First-principles data

amorphous SiO2 surface with OH at an areal density of 4.1 nm⁻², O atom (in C4H10AlO; bonded to C and Al; accepting 2 H bonds from O) of the adsorbed product of the step O-H* + AlMe2(OiPr) → O-AlMe(OiPr)* + CH4, surface concentration Γ = 0.69 nm⁻² | r2SCAN ΔSCF on r2SCAN+rVV10 geometries (remark: its lab check passed, but had no case like this; one small patch, and a learned potential made the glass; the surface is metastable, as it has a lower form; the product may have lower forms) | core-level O 1s binding energy (from the vacuum level of the adsorbate-free surface, calibrated to one measured line) 537.05 eV | core-level O 1s binding-energy shift (relative to the substrate's own line) -1.15 eV | initial-state part of the O 1s shift (relative to the substrate's own line) -0.83 eV | final-state (screening) part of the O 1s shift (relative to the substrate's own line) -0.32 eV